| crystal | case | theory | remark | F 1s binding energy shift relative to F bonded to B in gas-phase BF3 [eV] | F 1s BE shift, initial-state part (reference: F bonded to B in gas-phase BF3) [eV] | screening contribution to the F 1s binding energy shift with respect to F bound to B in gaseous BF3 [eV] |
|---|---|---|---|---|---|---|
| fluorinated (001) surface of monoclinic HfO2 with a bridging F coverage of 7.6 nm⁻² | F atom (bonded to B, and to Hf of the surface; one of 2 alike) of intact adsorbed BF3, at a coverage of 0.95/nm² | r2SCAN ΔSCF on r2SCAN+rVV10 geometries | not checked against measurements; one of several forms of this termination; the surface is metastable, as it has a lower form | -2.72 | -0.51 | -2.21 |